Calculated properties

formula; space group; case; functional; remark; result
a-In-Ga-O (cation ratio In:Ga = 2:1); -; "hydroxyl's O at interstitial H (charge -1; with two electrons trapped on metals)"; LAK ΔSCF on r2SCAN geometries; "a learned potential made the glass; most sites may ionize in a larger cell; some sites aren't minima in HSE06; some sites include a lasting rearrangement of the glass; most sites are probably less stable than at charge +1"; O 1s binding energy shift scatter (1σ, 33 sites) 0.52 eV
F-43m GaSb containing 5.5×10²⁰ cm⁻³ of Y_Ga defects (3.12% of Ga sites); -; periodic array of neutral dopants, at the undoped r2SCAN+rVV10 lattice, site symmetry 3m, no spin-orbit coupling; LAK on r2SCAN geometries; "not checked against measurements; another form is close in energy, and other methods may prefer it"; number of itinerant carriers in the host bands per dopant 0.00
2H-AlN; -; complex of zinc incorporated on the aluminum sublattice and calcium incorporated on the aluminum sublattice, charge +1, spin 3/2, about Cs symmetry, nucleus: Al with 4 N at 1.86 to 1.89 Å, 3.97 Å from the atom with the most spin, mean of 2 alike; r2SCAN on HSE06 geometries; "a state with opposed spins is lower; the ground state is unsure"; "²⁷Al quadrupolar coupling constant -3.06 MHz; Voronoi spin population of the atom -0.003 electrons"
ordered Hf0.5Zr0.5O2; Pc; titanium incorporated on the hafnium sublattice, net spin 1 μB at charge -1 and 2 μB at charge -2; r2SCAN; such barriers missed their lab check, and real ones can be far lower; classical electron-capture energy barrier from the crossing of the configuration-coordinate curves, initial charge -1 0.06 eV
Si2CN4; Aea2; lanthanum incorporated on the silicon sublattice; HSE06; this charge state isn't settled; "minimum La–N interatomic distance in charge state +3 2.30 Å; displacement of La from the lattice site in charge state +3 2.35 Å; minimum La–N interatomic distance in charge state +1 2.30 Å; displacement of La from the lattice site in charge state +1 1.47 Å; minimum La–N interatomic distance in charge state 0 2.31 Å; displacement of La from the lattice site in charge state 0 1.30 Å"
gas-phase dissociation AlCl2(OSiMe3) → AlCl(OSiMe3) + Cl; -; -; CCSD(T)//ωB97X-D3(BJ); not checked against measurements; BDE at 0 K 5.05 eV
β-Si3N4(0001) with 6.0 NH2 and 6.0 NH per nm²; -; "reaction N-H* + N-Ga(NH2)2* → (N)2Ga(NH2)* + NH3 (condensation; following N-H* + GaMe3 → N-GaMe2* + CH4 and then N-GaMe2* + NH3 → N-GaMe(NH2)* + CH4 and then N-GaMe(NH2)* + NH3 → N-Ga(NH2)2* + CH4; the grafted Ga is bonded to one N and one NH2 of the surface), 1.50 nm² cell"; r2SCAN+rVV10; "the saddle covers only part of the step; so low a frequency is only rough"; TS imaginary frequency (lower bound) 165 cm⁻¹
SiO2/GaN structure with polar interfaces; -; "Si atom (bonded to 3 O at 1.58 to 1.79 Å and 1 N at 1.74 Å; 1.9 Å from the defect's centre; 1.0 Å into the amorphous SiO2 from the interface at the N face (000-1) of GaN) at an O vacancy (charge +2; 2.7 Å into the amorphous SiO2 from the interface at the N face (000-1) of GaN) in a stack"; r2SCAN ΔSCF on HSE06 geometries; "atoms' shifts narrowly missed their lab check; one small model of the interface; the frozen core made Si's shifts 12% too large in test molecules"; ΔBE (Si 2p, same atom, with defect minus without) 1.67 eV
amorphous In-Ga-Zn-O (In:Ga:Zn = 1:2:1); -; "Ga atom (bonded to 4 O; 3.21 Å from the defect) at interstitial H (charge -1; as H on metal; nearest metals Ga at 1.5 Å, Zn at 2.3 Å, Ga at 3.1 Å, Ga at 3.2 Å and Ga at 3.2 Å)"; LAK on r2SCAN geometries; "such values missed their lab check; a learned potential made the glass; usually not the lowest form at this charge"; C_Q(⁷¹Ga) 23.7 MHz
amorphous In-Ga-Zn oxide (In:Ga:Zn = 1:1:2); -; "Ga atom (bonded to 4 O; 2.43 Å from the defect) at an O vacancy (charge +2; the missing O was bonded to 1 Ga and 3 Zn; nearest metals Zn at 1.7 Å, Zn at 2.4 Å, Ga at 2.4 Å, Zn at 3.0 Å and Ga at 3.3 Å)"; LAK on r2SCAN geometries; "such values missed their lab check; a learned potential made the glass; includes a lasting rearrangement of the glass"; C_Q(⁷¹Ga) 36.2 MHz
amorphous InGaZnO4 (cooled at 3 K/ps); -; "O atom (neighbours Ga at 1.85 Å (which has 4 O), Ga at 1.90 Å (3 O), In at 2.16 Å (5 O); 2.93 Å from the defect) at an O vacancy (charge 0; the missing O was bonded to 1 In, 1 Ga and 1 Zn; nearest metals Ga at 1.6 Å, Zn at 1.6 Å, In at 1.9 Å, Ga at 3.5 Å and Ga at 3.6 Å)"; r2SCAN with a full core hole; "such values missed their lab check; a learned potential made the glass"; "O K-edge onset energy relative to that of the same atom in the defect-free cell -0.47 eV; O K-edge absorption centroid shift relative to the same atom without the defect 0.15 eV"
Rh interstitial in a-HfAl2O5; -; charge 0, mean over cells' lowest sites; PBEsol on r2SCAN geometries; "not checked against measurements; a learned potential made the glass; the glass settled further in some cells"; "solution energy relative to bulk Rh 3.04 eV; incorporation energy relative to an isolated Rh atom -3.64 eV"
Si4O5N2-covered Si(001); -; "N atom (bonded to 3 Si at 1.71 to 1.93 Å; 4.2 Å from the defect's centre; 4.1 Å into the amorphous Si4O5N2 from the other interface) at a Si dangling bond (backed by two N and one O) with added O (charge -1; 2.7 Å into the amorphous Si4O5N2 from the interface) in a stack"; r2SCAN ΔSCF on HSE06 geometries; "atoms' shifts narrowly missed their lab check; one small model of the interface"; ΔBE (N 1s, same atom, with defect minus without) -1.61 eV
an intermediate of the gas-phase ligand exchange Ir(cod)Cp + AlH3 → IrH(cod) + AlH2Cp; -; "singlet, with both the old and the new bonds; cod: 1,5-cyclooctadiene"; ωB97X-D3(BJ); -; "Ir-C bond length (bond that breaks during the reaction) 2.28 Å; Ir-C Mayer bond order (bond broken by the reaction) 1.02; Al-H bond length (bond that breaks during the reaction) 1.85 Å; Al-H Mayer bond order (bond broken by the reaction) 0.38; Ir–H distance (bond formed in the reaction) 1.68 Å; MBO of the Ir–H bond that forms in the reaction 0.56"
gas-phase dissociative electron attachment e⁻ + SeCl(NHtBu) → SeCl + NHtBu⁻; -; -; B2GP-PLYP-D3(BJ)//ωB97X-D3(BJ); not checked against measurements; reaction threshold energy from thermochemistry at 0 K 1.84 eV
(111) surface of β-PbF2; -; reaction Pb* + F* + SiCl4(g) → PbCl* + SiFCl3(g) at a top Pb atom (originally bonded to 7 F), 1.35 nm² cell; ωB97M-V//r2SCAN+rVV10; "not checked against measurements; may include a rearrangement of the surface"; energy change on ligand uptake -0.94 eV
pristine Au(111); -; ordered monolayer of the phosphonic acid C2H7O3P (R-PO(OH)2 → RPO3H* + ½ H2, R = ethyl), 3.92 molecules per nm², 2 per cell; rev-vdW-DF2; without the herringbone reconstruction; "mean count of surface attachment bonds 2 per molecule; average distance from the adsorbate's O to the surface Au atoms it is bonded to 2.31 Å"
OH-terminated amorphous SiO2 (4.1 OH nm⁻²); -; "band of the Si-O stretch of OH bonded to Si (mixed with the Si-O stretch of O bonded to Ru and Si; the higher in wavenumber of 2 such; one mode per cell) at the reacting site before the step O-H* + O-Ru(EtCp)* → (O)2Ru* + EtCpH (earlier: Ru(EtCp)(dmpd) binds at O-H and loses dmpd as Hdmpd; dmpd = 2,4-dimethylpentadienyl), 1.5 nm² cell"; r2SCAN+rVV10; one small patch, and a learned potential made the glass; "average length of the bonds undergoing the stretching vibration 1.583 Å; bond-parallel Cartesian force constant k_∥ between the two bonded atoms 33.9 eV/Å²; contribution of the assigned motion to the band 53 %"
rhombohedral Sb2Te3; R-3m; lithium incorporated on the antimony sublattice; r2SCAN+rVV10 with HSE06 band edges + a hydrogenic model with r2SCAN's band mass; "an unsure finite-size correction; spin-orbit coupling matters here, and is left out; this method missed its lab check"; "(-1/0) defect level above the top of the valence band 0.00 eV; (-1/0) defect level below the bottom of the conduction band 0.43 eV; (-2/-1) defect level above the top of the valence band 0.00 eV; (-2/-1) defect level below the bottom of the conduction band 0.43 eV"
amorphous Ga2O3; -; "O atom (neighbours Ga at 1.83 Å (which has 4 O), Ga at 1.93 Å (5 O), Ga at 1.97 Å (4 O); 3.03 Å from the defect) at an O vacancy (charge 0; the missing O was bonded to 3 Ga; nearest metals Ga at 1.4 Å, Ga at 1.7 Å, Ga at 2.3 Å, Ga at 3.3 Å and Ga at 3.4 Å)"; LAK with a full core hole on r2SCAN geometries; "such values missed their lab check; a learned potential made the glass; includes a lasting rearrangement of the glass"; "O K-edge onset energy relative to that of the same atom in the defect-free cell -0.75 eV; O K-edge absorption centroid shift relative to the same atom without the defect 0.09 eV"
clean MgO(100); -; ordered monolayer of the phosphonic acid C10H6F17O3P (R-PO(OH)2 → RPO3H* + H*, R = 1H,1H,2H,2H-perfluorodecyl, H* on a surface anion), 3.25 molecules per nm², 2 per cell; BEEF-vdW on rev-vdW-DF2 geometries; not checked against measurements; grafting energy per molecule from the vapour onto the ungrafted surface (favourable when negative) -2.81 eV
bimolecular gas-phase exchange VCl4 + Si2H6 → VHCl3 + SiH3SiH2Cl; -; -; transition-state theory with Eckart tunneling on r2SCAN-D4//ωB97X-D3(BJ); not checked against measurements; "log10 of the high-pressure-limit rate constant (cm³ molecule⁻¹ s⁻¹) at 100 °C -28.3; log10 of the high-pressure-limit rate constant (cm³ molecule⁻¹ s⁻¹) at 200 °C -25.2; log10 of the high-pressure-limit rate constant (cm³ molecule⁻¹ s⁻¹) at 300 °C -23.2; log10 of the high-pressure-limit rate constant (cm³ molecule⁻¹ s⁻¹) at 400 °C -21.8"
Nb; Im-3m; vacancy-assisted antimony migration, on Nb's site, paired with a vacancy of Nb; r2SCAN; this method missed its lab check on differences between solutes; "activation energy for diffusion including vacancy formation, thermal equilibrium vacancies 3.17 eV; diffusion activation energy at constant vacancy concentration 0.38 eV"
Si–O bond cleavage in Si(OSiH3)(OH)F-OSiH3 (SiO2 cluster model) by OH⁻ and N(CH3)4⁺ in aqueous solution; -; 3 further explicit waters, etchant at 1 mol/L, its parts already together, associative path; ωB97M-V/SMD//B3LYP-D4; this method missed its lab check; "complexation free energy at 25 °C (reactant complex minus separated reactants) -36.4 kJ/mol; Gibbs energy change at 25 °C on going from the separated reactants to transition state 1 (Si-O formation accompanied by 2 H transfers) 22.5 kJ/mol; ΔG of the adduct intermediate with respect to the separate reactants at 25 °C -32.1 kJ/mol; ΔG‡(TS2) with respect to the separated reactants for Si–O bond scission at 25 °C 0.8 kJ/mol; relative free energy of the product complex (PC) at 25 °C, with the sum of the isolated reactants set to zero -31.7 kJ/mol"
short-circuited NiAl/PbZr0.5Ti0.5O3/NiAl (001) heterostructure with Ni-terminated NiAl and with PbZr0.5Ti0.5O3 in the tetragonal P4mm phase; -; 17 cation planes thick, ending in (Zr,Ti)O2, ordered alloy, CsCl-type NiAl strained to fit the film, abrupt single-domain model, at the interface that the polarization points away from; r2SCAN+rVV10; not checked against measurements; "interlayer spacing between the last cation layer of the film and the first electrode layer 2.19 Å; electrode rumpling (first atomic layer) 0.00 Å; total Bader charge in the interface-side half of the electrode slab 2.40 e/nm²; average net charge on the film's outermost oxygen atoms from Bader analysis -1.22 e; maximum height of the film's O atoms above its outermost cation plane 0.31 Å"
gaseous Hacac; -; name: acetylacetone (enol); G0W0@ωB97X-D3(BJ)//ωB97X-D3(BJ); -; "binding energy of the occupied level numbered 13 from the HOMO, degenerate sets counted once 19.0 eV; binding energy of the occupied level numbered 14 from the HOMO, degenerate sets counted once 19.9 eV"
the aqueous cleavage of the In-P bond of In(OH)2(H2O)-PH2 (a cluster model of InP) by HF; -; no further explicit waters, etchant at 1 mol/L, a path on which the metal first binds the new group; ωB97M-V/C-PCM//B3LYP-D4; "this method missed its lab check; the change with temperature is unreliable; the metal has fewer neighbors than in many solids, so may react far more easily than its film; the metal may hold too few waters; ωB97M-V's barriers on metals are below measured ones"; decadic logarithm of the Eyring–Polanyi rate per bond in s⁻¹ at 80 °C with etchant at 1 mol dm⁻³ -5.4
bare θ-TaN(0001), ending in Ta; -; "surface Ta atom (bonded to H and 3 N, and to 2 C and S of the adsorbate; 0.1 Å above the adsorbate-free surface's top heavy atom) beside reacted EtSH (split into C2H5 (on Ta), S (on Ta) and H (on Ta)), coverage 1.12 per nm²"; r2SCAN+rVV10; "the surface is metastable, as it has a lower form; other products may be lower"; "tantalum–hydrogen bond length 2.17 Å; length of the shortest tantalum–nitrogen bond 2.27 Å; distance from Ta to its farthest bonded N neighbor 2.30 Å; shortest surface–adsorbate Ta–C distance 2.39 Å; length of the longest tantalum–carbon bond to the adsorbed species 2.67 Å; bond length between surface Ta and adsorbate S 2.61 Å"
gaseous isobutene; -; C atom (bonded to 2 H and C), isolated molecule; CCSD(T) with a fixed core hole on r2SCAN+rVV10 geometries; -; C 1s binding energy shift relative to C bonded to 4 H in gas-phase CH4 -0.91 eV
bilayer of GaSe-type Ga2SSe (S-Ga-Ga-Se from the bottom) on PtSe2 in AbC AbbA stacking; -; sites lettered from the bottom, anions in capitals, strained to a common lattice; optB86b-vdW; not checked against measurements; "valence-band maximum (VBM) vs. vacuum above the slab -5.283 eV; CBM vs. vacuum (top surface) -4.059 eV"
diamond-cubic Ge; -; silicon–vacancy pair, net spin 0 μB at charge 0 and 1 μB at charge -1, in a metastable form at charge -1; HISS; "the spin is unsure; a lower electronic state was found; the pair isn't bound at some charges; such values missed their lab check"; "free-to-bound emission linewidth at 0 K (electron capture in charge state 0) 0.09 eV; emission FWHM at 0 K for hole capture in charge state -1 0.06 eV"
monoclinic ZrO2; -; complex of tantalum incorporated on the zirconium sublattice and aluminum incorporated on the zirconium sublattice, in its lowest form at each charge; HSE06; not checked against measurements; "algebraically smallest eigenvalue of P_ij, the elastic dipole tensor, in the 0 charge state (positive if the crystal expands) -19.7 eV; intermediate eigenvalue of the elastic dipole tensor in charge state 0 (positive for lattice expansion) -12.6 eV; largest principal value of the elastic dipole tensor in charge state 0 (positive for lattice expansion) -7.0 eV"